DFT results

With optB88-vdW//r2SCAN+rVV10, we obtain for the reaction O-H* + NiCp2 → O-Ni(C5H5)* + CpH (NiCp2 = bis(cyclopentadienyl)nickel) at a full inhibitor layer of (dimethylamino)trimethylsilane (bound by SiMe3(NMe2) + H* → SiC3H9* + C2H7N; 2.8 per nm²) on a-SiO2 slab with 4.1 surface OH per nm² (surface cell area 1.45 nm²) (remark: not checked against measurements; one patch of a glass that a learned potential made; the slab has a lower form) a ΔETS (vs. separated reactants) of 2.02 eV, an activation barrier from the adsorbed state of 2.76 eV, a shift of the transition-state energy by the inhibitor, inhibited less uninhibited surface, each at its best site of 2.02 eV, a reaction energy from the separated reactants to the adsorbed products of 1.07 eV and an energy of the separated products relative to the separated reactants of 0.97 eV.